compound & space group & case & theory & remark & result & observed \\
\hline
Sc2Ru3Al & Cmmm & (100) surface, 8.7 Å film & r²SCAN & doubtful & electronic density of states near the Fermi level (within about 0.2 eV) 0.823 states/eV per atom & - \\
InPd4Sb3 & - & slab model of the (010) surface, film thickness ~11 Å, plane indexed on the ordered lattice, As replacing the outermost Sb atoms & GGA-PBEsol & - & electronic density of states near the Fermi level (within about 0.2 eV) 0.549 states/eV per atom & - \\
orthorhombic AgBa2Sr & Pnma, orthorhombic & (010) face, 5.5-Å-thick slab & HSE & - & electronic density of states near the Fermi level (within about 0.2 eV) 0.948 states/eV per atom & - \\
tetragonal ErGe2Mn2 & I4/mmm, tetragonal & - & PBEsol+U & - & electronic density of states near the Fermi level (within about 0.2 eV) 1.351 states/eV per atom; spin polarisation near the Fermi level -64.87 %; largest atomic spin magnetic moment 2.350 Bohr magnetons & ordered moment = 7.7 μB (for Er) \\